{"formula": "pristine (100)-oriented Si0.5Ge0.5 surface with p(2×2)-ordered asymmetric dimers", "case": "recoil ejection of Ge from the surface, outward normal kick of 9.73 eV, Ge site with 3 Ge-Ge and 1 Ge-Si bonds to the surface, 1.50 Å down from the uppermost atom, 1.22 nm² surface cell at 0 K, one trajectory", "xc": "r2SCAN molecular dynamics", "rise of the Ge (at 92.29 fs) [Å]": 3.53, "rise of the Ge (at 112.6 fs) [Å]": 4.03, "rise of the Ge (at 136.05 fs) [Å]": 4.51, "rise of the Ge (at 167.85 fs) [Å]": 5.04, "rise of the Ge (at 199.64 fs) [Å]": 5.50}
{"formula": "alpha-gallium(III) nitride", "case": "indium–iron complex (In_{Ga}–Fe_{Ga}), spin magnetic moments of 5 and 4 μB in charge states 0 and -1, respectively, metastable in charge state -1", "xc": "HSE06", "transition level above valence band (0/-1) [eV]": 2.74, "transition level below conduction band (0/-1) [eV]": 0.47}
{"formula": "ordered Hf0.5Zr0.5O2", "sg": "No. 7", "case": "tantalum–scandium complex (Ta_{Hf}–Sc_{Hf}), polar orthorhombic phase, Hf and Zr in alternate (001) planes, charge -1, spin 1/2, about C1 symmetry, nucleus: Sc with 7 O at 2.07 to 2.39 Å, part of the defect, 3.52 Å from the atom with the most spin", "xc": "PBEsol on HSE06 geometries", "net spin on the atom (in its Voronoi cell) [electrons]": 0.003}
{"formula": "β-Si3N4(0001) with no adsorbed species", "case": "band of the C-H stretch of CH3 bonded to two Si (the 2nd highest in wavenumber of 3 such; one mode per cell) at the reacting site after the step SiMe3(NMe2) → SiMe3* + NMe2*, cell area 1.5 nm²", "xc": "r2SCAN+rVV10", "remark": "not checked against measurements; the product may have lower forms", "infrared intensity (per cell, field normal to the surface) [km/mol]": 6.9}
{"formula": "4H-SiC", "sg": "P63mc", "case": "vacancy of Si next to interstitial F, on the quasi-cubic site of Si, net spin 1 μB at charge -2 and 0 μB at charge -3", "xc": "HSE06", "remark": "such values missed their lab check", "emission width at 0 K (hole capture at charge -3) [eV]": 0.34}
{"formula": "HfO2", "case": "recoiling Hf atom, monoclinic baddeleyite structure, axes a < b < c, β = 99°, bonded to 7 O, 192-atom cell at 0 K, kicked about 3° off the line of one of its bonds, away from that neighbour, 16° from pointing at a bonded neighbour, 68° from the c axis, on a line that passes 0.6 Å from the O atom 2.1 Å ahead, one trajectory after a recoil of 61.6 eV", "xc": "r2SCAN molecular dynamics", "distance of the struck atom from its site (at 92.54 fs) [Å]": 3.70, "distance of the struck atom from its site (at 139.33 fs) [Å]": 4.17, "distance of the struck atom from its site (at 206.21 fs) [Å]": 3.93, "distance of the struck atom from its site (at 310.59 fs) [Å]": 3.46, "distance of the struck atom from its site (at 464.34 fs) [Å]": 3.76, "distance of the struck atom from its site (at 696.83 fs) [Å]": 4.65}
{"formula": "aqueous [TiF(OH)2(H2O)3]", "case": "octahedral, doublet", "xc": "B3LYP-D4/C-PCM with no outer waters", "highest harmonic wavenumber [cm-1]": 3841}
{"formula": "V_O with added F near the a-La2O3/a-SiO2 interface", "case": "within non-crystalline La2O3, 0.5 Å from interface no. 1", "xc": "HSE06", "remark": "one site in one model; includes a wider rearrangement of the stack; this method missed its lab check", "transition level above valence band of amorphous La2O3 (+1/-1) [eV]": 3.43}